Simulation summary

We ran ωB97M-V//PBE0-D3(BJ) on the gas-phase reaction In(nPr)3 → InH(nPr)2 + propene (remark: not checked against measurements) and found that its reaction enthalpy at 298 K is 90.5 kJ/mol, its Gibbs energy of reaction at 298 K and 1 bar is 38 kJ/mol, its Gibbs energy of reaction at 500 K and 1 bar is -1 kJ/mol and its Gibbs energy of reaction at 700 K and 1 bar is -40 kJ/mol.

We ran B2GP-PLYP-D3(BJ)//ωB97X-D3(BJ) on the gas-phase electron-impact dissociative ionization CH2Br2 + e⁻ → H⁺ + CHBr2 + 2e⁻ (remark: this method's mean absolute error is over its lab check's limit) and found that its thermochemical threshold energy at 0 K is 17.62 eV.

We ran transition-state theory on ωB97M(2)//ωB97M-V on the gas-phase reaction AlCl3 + H2S → AlCl2(SH) + HCl (remark: not checked against measurements; the saddle lies below the separated products; the barrier from the reactants' complex may be much higher) and found that its log10 of the rate per molecule in s⁻¹ under 100 Pa of the co-reactant (200 °C) is 0.7, its log10 of the rate per molecule in s⁻¹ under 100 Pa of the co-reactant (300 °C) is 1.1 and its log10 of the rate per molecule in s⁻¹ under 100 Pa of the co-reactant (400 °C) is 1.4.

When the reaction cyclo[C(CHCH)CHCHCHCH]* + O* → cyclo[C(CHC)CHCHCHCH]* + OH* on Rh(111) is calculated with harmonic transition-state theory on r²SCAN+rVV10//rev-vdW-DF2 (remark: the same calculation in rev-vdW-DF2 missed its lab check on barriers; the slab's lower magnetic state isn't used), the log10 of the forward rate constant in s⁻¹ (200 °C, per site at unit coverages) is -0.2, the log10 of the forward rate constant in s⁻¹ (300 °C, per site at unit coverages) is 2.2, the log10 of the forward rate constant in s⁻¹ (400 °C, per site at unit coverages) is 3.9 and the log10 of the backward rate constant in s⁻¹ (300 °C, per site at unit coverages) is 3.7.

When an N dangling bond (backed by two Si) near the interface of nitrided SiO2 on Si0.75Ge0.25(110) strained to Si (0.3 Å into the amorphous SiO2 from interface 2, total charge 0, reaction: N• + H2 → N-H + H) is calculated with r²SCAN + harmonic transition-state theory (remark: one path at one site in one model; the released atom ends up bonded, not free; only H's modes are counted; no tunnelling; not checked against measurements), the kinetic isotope effect on the reverse rate, hydrogen over deuterium (at 125 °C) is 7.0 and the kinetic isotope effect on the reverse rate, hydrogen over deuterium (at 400 °C) is 3.1.

We ran RPBE//r²SCAN+rVV10 on the reaction GaH* + F* + SiH4(g) → GaH2* + SiH3F(g) at a top Ga atom (originally bonded to 3 F and 2 O) on (010) surface of fluorinated β-Ga2O3, 11.6 F atoms/nm² (1.37 nm² slab cell) (remark: not checked against measurements; a state may be metastable; the surface is metastable, as it has a lower form) and found that its reaction energy of the ligand's uptake is 0.15 eV.

We ran r²SCAN on an interstitial F atom (F_i) in bixbyite diindium trioxide in Ia-3 (energetically preferred configuration in each charge state) (remark: not checked against measurements) and found that its relaxation volume (charge -1, Fermi level at the valence band top) is 6.4 Å³, its relaxation volume (charge -1, Fermi level at the conduction band bottom) is 1.0 Å³, its slope of the formation energy with tensile biaxial strain in the (001) plane (charge -1, Fermi level at the valence band top) is -68 meV/%, its slope of the formation energy with tensile strain under uniaxial stress along [110] (charge -1, Fermi level at the valence band top, minimum over orientations) is -40 meV/% and its slope of the formation energy with tensile strain under uniaxial stress along [110] (charge -1, Fermi level at the valence band top, maximum over orientations) is -6 meV/%.

We ran HSE06 ΔSCF on r²SCAN geometries on an O atom (neighbours Zn at 1.97 Å (which has 4 O), Zn at 1.97 Å (4 O), Zn at 2.05 Å (4 O), In at 2.20 Å (6 O)) in a-InGaZnO4 (cooling rate 270 K/ps) (quenched sample no. 4, free of defects) (remark: not checked against measurements; a learned potential made the glass) and found that its core-level O 1s binding-energy shift (relative to its element's mean in the defect-free film) is -0.12 eV.

We ran TASK on H at an interstitial site near the interface between (001)-oriented silicon and its SiO2 overlayer in model 2 (depth 1.9 Å in Si (interface 2), bonded to 2 Si in charge state +1 and to 1 Si in charge state -1) (remark: one site in one model; shallow levels aren't counted) and found that its stable charge with the Fermi level at the VBM of Si is 1 e and its stable charge with the Fermi level at the CBM of Si is -1 e.

When an isolated pair of neutral Mg and Cl atoms (lowest electronic state found, the interaction energy over the bare nuclei's repulsion) is calculated with scalar-relativistic r²SCAN (remark: not checked against measurements), the screening function (0.4 Å apart) is 0.136, the screening function (0.45 Å apart) is 0.116, the screening function (0.5 Å apart) is 0.0950, the screening function (0.6 Å apart) is 0.0643, the screening function (0.7 Å apart) is 0.0451 and the screening function (0.8 Å apart) is 0.0329.

We ran rev-vdW-DF2 on the surface reaction Co(CH3C(O)CHC(CH2)O)(acac)(ads) → Co(acac)(ads) + CH3C(O)CHC(CH2)O(ads) on the Co/Si termination of CoSi(100) (acac: acetylacetonate) (remark: this method puts whole depositions too far uphill) and found that its reaction energy (each species adsorbed separately) is -0.81 eV.

We ran PBEsol on HSE06+D3(BJ) geometries on the mean line of the regular S atoms inside the monolayer MoS2 in a stack of SiO2 (amorphous) on MoS2 (monolayer) (remark: one small model of the interface) and found that its standard deviation over atoms of the initial-state S 2p shift is 0.04 eV.